First-principles data

Formula	Symmetry	Case	Functional	Result
In$_{2}$RbSe$_{4}$Tl	P$\bar{6}$m2	+2% biaxial strain in (10$\bar{1}$0), no Poisson relaxation	hybrid DFT (HSE06)	computed bandgap energy 1.42 eV
S$_{2}$Se$_{4}$Ti$_{3}$	P$\bar{3}$m1	-	r²SCAN+rVV10	cell volume per atom 21.1 A^3/atom
orthorhombic PtSi	Pnma	-	HISS	electronic density of states near the Fermi level (within about 0.2 eV) 0.169 states/eV per atom
AuIn$_{2}$Pd	P$\bar{3}$m1	-	PET-OMat-S (machine-learned potential)	Voigt–Reuss–Hill shear modulus 12.76 GPa; Young's modulus E in the Hill approximation 36.12 GPa; single-crystal elastic constant C11 74.13 GPa; single-crystal elastic constant C12 67.32 GPa; single-crystal elastic constant C13 55.93 GPa; single-crystal elastic constant C33 150.9 GPa